* α-Al2O3 (R-3c), Ga on Al's site next to interstitial H, charge -1: DFT (r2SCAN) (remark: such values missed their lab check, which had only other elements) initial-state Al 2p BE shift vs. pristine bulk (one atom, 2.5 Å from defect center) -0.16 eV, initial-state Al 2p BE shift vs. pristine bulk (one atom, 2.9 Å from defect center) -0.34 eV, Al 2p ΔBE (initial state, defective minus perfect crystal, 3-atom average at 3.0 Å from the defect center) -0.32 eV, initial-state Al 2p BE shift vs. pristine bulk (one atom, 3.7 Å from defect center) -0.50 eV